Within LAK on r2SCAN geometries, iodine-doped ZnTe (F-43m) with a dopant concentration of 5.6×10²⁰ atoms/cm³ (3.12% of the tellurium replaced) (ordered doping with neutral centers, lattice parameters constrained to undoped r2SCAN+rVV10 values, excluding spin-orbit coupling) (remark: not checked against measurements) is found to have an undoped-host L-valley offset E_L − E_c of 0.255 eV and a doping-induced shift of the L valley relative to the conduction band edge of 0.021 eV. Within HSE06-D3(BJ)//r2SCAN+rVV10 with a CCSD(T) cluster correction, the etch step (*O)3SiCl + HCl(g) + H2O(g) → (*O)2SiCl2 + *OH + H2O(g) (HCl breaking the Si-O back bond, with H2O as the proton's relay) on hydroxylated α-cristobalite SiO2(101) (4.9 OH/nm², single silanols) (1.63 nm² surface cell) (remark: not checked against measurements) is found to have a ΣE(isolated products) − ΣE(isolated reactants) of 1.03 eV and an E(adsorbed products) − E(separated reactants) of 0.73 eV. a free-standing HfO2 slab (parent phase: tetragonal P42/nmc, orientation: (001), cation layers: 6) (Miller indices referred to a 3.6 × 3.6 × 5.2 Å cell, 2 HF adsorbed per 25 Å² surface cell on each side) was studied in HSE06 on r2SCAN+rVV10 geometries (remark: not checked against measurements; the bare film is only metastable; it may have no barrier to the lower form; only metastable), where its ΔE_ads per HF vs. the bare slab (exothermic if negative) equals -1.414 eV. Within HSE06-D3(BJ)//r2SCAN+rVV10, the reaction SiCl3CH3(g) → SiCl2CH3* + Cl* (dissociative adsorption) at the two atoms of one dimer (bare Si and bare Si) on otherwise H-saturated 3C-SiC(001)-2×1 slab (1.52 nm² surface cell) (remark: not checked against measurements) is found to have an adsorption energy before reaction (negative if bound) of -0.79 eV and a reaction energy relative to the separated reactants of -3.23 eV. Within DFT (r2SCAN), diffusion of the Ni vacancy along the coincidence interface of NiAl(110) with O-terminated α-quartz SiO2(0001) (matched at 15:8 surface cells, rotated by 30°, SiO2 strained by 2.9% and 0.8%) (remark: this method missed its lab check; an idealized interface) is found to have a segregation energy relative to the same defect in bulk NiAl (negative = favourable) of -1.12 eV. The N_{i} defect in titanium silicide (Ti5Si3) in P6_3/mcm (most favorable position, N 6-fold coordinated by Ti, with respect to N in gaseous N2) was studied in DFT (r2SCAN) (remark: not checked against measurements), where its E_sol (no ZPE) equals -3.88 eV and its heat of solution with zero-point correction equals -3.88 eV. Within HSE06-D3(BJ)//r2SCAN+rVV10, the reaction CH3* → CH2* + H* (decomposition of an adsorbed fragment; the group's H moves to a surface Si atom that is bonded to its site, and its C atom bonds to a surface Si atom that is bonded to its site) at neighbouring atoms of two dimers in one row (Si-CH3 and Si-H) on otherwise clean 2×1-reconstructed Si(001) surface (2.36 nm² supercell) (remark: not checked against measurements; a state with two lone dangling bonds may have a lower, spin-polarized form) is found to have a ΔE_rxn (product minus reactant energy) of 0.24 eV. Within HISS, the C-for-Si substitution in the near-interface region of the Al2O3/4H-SiC(0001) stack (4H-SiC (0001) (Si face) against Al2O3, interface 1, 1.0 Å deep on the 4H-SiC side, C_3O_1 site) (remark: one site in one model; includes a wider rearrangement of the stack; the same calculation in HSE06 missed its lab check) is found to have a Fermi level above the 4H-SiC VBM at which charge states +2 and 0 have equal formation energy of 0.22 eV. Within DFT (r2SCAN), Ti at the coincidence interface of Rh(111) with Ti(0001) (1.00 nm² of interface per solute atom, supercell with 16:13 surface cells, rotation angle 13.9°, in-plane strains in Ti of 1.6% and 1.6%) (remark: not checked against measurements; an idealized interface, with no sites tried inside the Ti) is found to have a lowest segregation energy, referenced to a substitutional site in bulk Rh (negative values favour segregation) of 0.20 eV. Within DD-PBE0 on HSE06 geometries, the (Fe_{Ga}–Cl_{O}) defect complex in β-Ga2O3 in C2/m (q = +1, S = 5/2, O site (3 Ga neighbors, d_avg = 1.91 Å) and Ga site (6 O neighbors, d_avg = 2.00 Å), point group ~C1) is found to have a total spin-up minus spin-down population of the Cl atoms of 0.06 electrons, a total spin-up minus spin-down population of the Fe atoms of 4.29 electrons, a total spin-up minus spin-down population of the Ga atoms of 0.03 electrons and a total spin-up minus spin-down population of the O atoms of 0.62 electrons. Within PBEsol ΔSCF on r2SCAN+rVV10 geometries, a C atom (bonded to O and 2 C; one of 2 alike) of intact adsorbed acetylacetone (enol) on In0.5Ga0.5As(110) (clean surface) (coverage = 0.69/nm2) (remark: its lab check passed, but had no case like this; the alloy is an ordered stand-in; less sure, as electrons probably drifted into a level that the hole pulls down) is found to have a C 1s BE (vs. E_vac of the adsorbate-free surface, one-point calibration to experiment) of 291.61 eV. Within r2SCAN on r2SCAN+rVV10 geometries, a surface O atom (bonded to 3 In, and to Ga of the adsorbate; 0.4 Å below the adsorbate-free surface's top heavy atom) beside the adsorbed product of the step O-GaEt2* + H2O → O-GaEt(OH)* + C2H6 (earlier: GaEt3 binds at O-H and loses Et as C2H6) on OH-terminated bixbyite In2O3(111) with a bridging OH density of 3.4 nm⁻² (coverage = 0.56/nm2) (remark: the product may have lower forms) is found to have a ground-state Bader charge of O of -1.30 e and a q_Bader(O) with the core hole (hole charge included) of -0.81 e. Vacancy-mediated Bi diffusion in tungsten carbide (WC) in P-6m2 (replacing tungsten, with a tungsten-site vacancy as its partner) was studied in PBEsol on r2SCAN geometries (remark: not checked against measurements; activation energies built on it missed their lab check), where its activation energy for migration within the (001) plane equals 4.76 eV, its upper bound on the 3D migration barrier equals 4.91 eV and its E_saddle,max (solute hops) − E_min (solute–vacancy pair) equals 1.49 eV. Within LAK ΔSCF on r2SCAN geometries, an In atom (with a share of the trapped electrons; neighbours O at 2.22, 2.24, 2.25 and 2.31 Å; nearest metal Ga at 2.75 Å; 1.69 Å from the defect) at an O vacancy holding one H (charge -1; as H on metal; the missing O was bonded to 1 In and 2 Ga; nearest metals Ga at 1.6 Å, In at 1.7 Å, Ga at 2.1 Å, Ga at 3.2 Å and Ga at 3.8 Å) in a-In-Ga-O (cation ratio In:Ga = 1:2) (remark: not checked against measurements; a learned potential made the glass; metals trap two of the electrons, and in HSE06 such forms are almost never as stable as charge +1; without the cell's charged background, about 0.2 eV higher per unit of positive charge) is found to have a XPS chemical shift ΔE_b of the In 3d level relative to its mean in the defect-free film of -0.36 eV. The reaction Hf(OiPr)2* + 2 F* → Hf vacancy + HfF2(OiPr)2(g) at a top Hf atom (originally bonded to 6 F) on HfF4 (100) surface (1.52 nm² surface cell) was studied in HSE06-D3(BJ)//r2SCAN+rVV10 (remark: not checked against measurements; a state may be metastable), where its desorption energy (E_des) of the etch product equals 3.99 eV. Within DFT (r2SCAN), a Zn atom (with a share of the trapped electrons; neighbours O at 1.88, 1.91 and 1.94 Å; nearest metal Zn at 2.80 Å; 2.42 Å from the defect) at an O vacancy (charge 0; the missing O was bonded to 2 In and 2 Zn; nearest metals Zn at 1.8 Å, In at 2.2 Å, In at 2.2 Å, Zn at 2.4 Å and Zn at 3.1 Å) in a-In-Zn-O (cation ratio In:Zn = 1:3) (remark: such values missed their lab check; a learned potential made the glass; it may ionize in a larger cell) is found to have a ⁶⁷Zn C_Q of 45.5 MHz and a η (EFG) of 0.45. a tetragonal P4mm BaTiO3(001) ferroelectric capacitor with Pt(001) electrodes under short-circuit boundary conditions (TiO2-terminated film, 17 cation planes, fcc Pt electrodes clamped to the film lattice, abrupt monodomain model, top interface with a full layer of Al on the outermost cation sites, polarization pointing into the top interface) was studied in PBEsol with a finer k-mesh on r2SCAN+rVV10 geometries (remark: the same calculation in HSE06 missed its lab check; carriers spilled into the film in r2SCAN+rVV10, so barriers and fields reflect a pinned band edge, not the interface), where its n-type Schottky barrier with polarisation pointing away from the interface equals 0.24 eV, its Φ_n (P pointing toward the interface) equals -0.16 eV, its p-type SBH (polarization away from the interface) equals 1.58 eV and its hole barrier height for polarization directed toward the interface equals 1.98 eV. A surface Ti atom (bonded to 8 Si, and to N of the adsorbate; 0.2 Å above the adsorbate-free surface's top heavy atom; one of 2 alike) beside intact adsorbed ZrCp(NMe2)3 on clean C54-TiSi2(001) (coverage = 0.64/nm2) was studied in r2SCAN ΔSCF on r2SCAN+rVV10 geometries (remark: its lab check passed, but had no case like this; the thin slab distorts; the surface is metastable, as it has a lower form; its calibration, in a metal, may not carry over; at best metastable, as a reacted form is lower), where its BE(Ti 2p3/2) relative to the Fermi edge with single-line experimental calibration equals 454.14 eV. Cleavage through a sheet of interstitial H in the (111) plane of Rh in Fm-3m (31.98 H atoms/nm² (2 per primitive in-plane cell), charge-neutral supercell, cleaved between atomic layers 2.19 Å apart) was studied in DFT (r2SCAN) (remark: not checked against measurements; the guests' form in the crystal is probably only metastable), where its relaxed work of separation W_sep (both surfaces combined) equals 0.543 J/m². Within HSE06 on r2SCAN geometries, the recoil ejection of GaCl3 from the surface of GaAs (110) (bare starting surface, added chlorine coverage 8.9 nm⁻²) (1.35 nm² cell, 0 K, initial velocity along the outward normal given to the whole GaCl3 unit, which is anchored by 1 Ga-Cl bond and whose Ga sits 1.78 Å below the top atom) (remark: not checked against measurements) is found to have a single-point removal energy of neutral GaCl3 with no geometry optimization of 0.70 eV. An In atom (bonded to 6 O at 2.13 to 2.35 Å) (the lower in coupling of 2 such) in a-In-Zn-O (cation ratio In:Zn = 2:1) (quenched structure 3, no defects) was studied in DFT (r2SCAN) (remark: such values missed their lab check, which had only other elements; a learned potential made the glass), where its ¹¹⁵In quadrupole coupling C_Q (eQV_zz/h) equals -180 MHz and its η (EFG) equals 0.85. Within LAK ΔSCF on r2SCAN geometries, an In atom (neighbours O at 2.10, 2.20, 2.20, 2.20 and 2.39 Å; H at 1.89 Å; nearest metal In at 3.04 Å; 1.89 Å from the defect) at an O vacancy holding one H (charge +1; as H on metal; the missing O was bonded to 3 In and 1 Ga; nearest metals In at 2.1 Å, In at 2.1 Å, Ga at 2.4 Å, In at 2.6 Å and In at 3.6 Å) in a-In-Ga-O (cation ratio In:Ga = 3:1) (remark: not checked against measurements; a learned potential made the glass; without the cell's charged background, about 0.2 eV higher per unit of positive charge) is found to have a XPS chemical shift ΔE_b of the In 3d level relative to its mean in the defect-free film of 0.34 eV. Within HISS, Al_Si + H near the SiO2/Si(001) interface (3.6 Å deep in Si, measured from interface 1) (remark: one site in one model; not checked against measurements) is found to have a binding energy E_b referenced to an isolated H atom, positive for a bound state, with the defect charge unchanged at 0 of 2.73 eV, a H binding energy with respect to the isolated atom, Fermi energy at the valence-band edge of Si (positive if binding is favourable) of 2.73 eV, a H detachment energy to a free atom (electron chemical potential at Si midgap, positive if bound) of 2.19 eV and an E_bind (isolated H atom reference, E_F = E_CBM(Si), > 0 if bound) of 1.48 eV. a Si dangling bond with N_2O back-bonds and its Si swapped for Al, in the interface region of Si4O5N2 on a Si(001) substrate (distance from interface 1 into the amorphous Si4O5N2: 4.1 Å) was studied in hybrid DFT (HSE06) (remark: one site in one model), where its spin-only total magnetic moment of the supercell, charge state 0 equals 0.00 μB, its shortest bond length of the Al atom, to O, charge state 0 equals 1.673 Å and its IAO atomic charge of Al for the defect in charge state 0 equals 1.38 e.